Calculated properties

| Crystal | Space group | System | Functional | Remark | Result |
|---|---|---|---|---|---|
| Ru₃NbTi₂ | - | (110)-oriented slab, about 9 Å thick ({110} on the underlying cubic axes), with Co for the outermost Ru | HSE06 | - | calculated band gap 0.0 eV |
| AlCuAg₂Se₄ | I4̄ | Co on the Cu site, 1 in 4 | SevenNet-0 (machine-learned potential) | - | substitution energy 0.0 eV |
| MnTaTi | - | (110)-oriented slab, about 11 Å thick, with V for the outermost Mn | HSE06 | - | calculated band gap 0.0 eV |
| Al₂ZnW(100) surface | I4̄m2 | 7.4 Å film | PET-MAD-S 1.6 (machine-learned potential) | - | surface energy 2.4 J/m² |
| Co4Ni3 | P63/m | (0001) surface, 7.9 Å film | r2SCAN | - | work function 4.9 eV |
| GaAgTe₂ | I4̄2d | Co on the Ga site, 1 in 8 | PBEsol | - | net spin moment of the cell 2.001 μB; largest spin moment on one atom 1.520 μB |
| InScS₂(112̄0) surface | P6₃/mmc | 3.7 Å film | r²SCAN+SOC | doubtful: it includes the strain energy of another functional's geometry | surface energy 0.5 J/m² |
| SrSc2O4 | Cmcm | neutral O vacancy (next to 4 Sc), 42-atom cell, from the pure elements | r2SCAN | - | defect formation energy 7.0 eV |